Simulation summary

formula; case; theory; remark; result
oxygen vacancy (V_O) in the vicinity of the Si4O5N2/Si(001) interface; z = 4.3 Å into a-Si4O5N2 (z = 0 at interface 1), bonding neighbors: 2 Si; HISS; "one site in one model; a metastable level in HSE06; the same calculation in HSE06 missed its lab check"; +2/+1 CTL with respect to the VBM of Si 0.04 eV
Si2=N• dangling bond near the Si3N4/Si(111) interface; distance from interface 1 into the amorphous Si3N4: 0.8 Å; TASK; "one site in one model; one charge is only metastable; a nearby site is lower; a lower state of another sort isn't counted; the same calculation in HSE06 missed its lab check"; +1/0 CTL with respect to the VBM of Si -1.86 eV
nitrided SiO2 on Si(001); Si dangling bond (backed by three Si, a centre of the Pb family) near the interface, depth in Si = 1.0 Å, relative to interface 1; TASK; "one site in one model; the same calculation in HSE06 failed its lab check"; 0/-1 CTL with respect to the VBM of Si 0.96 eV
near-interface Si dangling bond (back bonds: 2 Si, 1 O) in a Hf0.5Zr0.5O2/SiO2/Si(001) stack; distance from interface 1 0.6 Å, within Si, upper (001) face adjoining SiO2; HISS; "one site in one model; one charge is only metastable; the same calculation in HSE06 failed its lab check"; 0/-1 CTL with respect to the VBM of Si 1.69 eV